Computed values

formula & space group & method & result \\
\hline
Pt2Au3 & R-3m & r²SCAN & lowest optical phonon at the zone centre (negative if imaginary) 29.79 cm⁻¹ \\
tetragonal Li₂O₄SrTi & I4̄2m & r²SCAN+SOC & hole mass (harmonic mean over directions) 2.769 m_e \\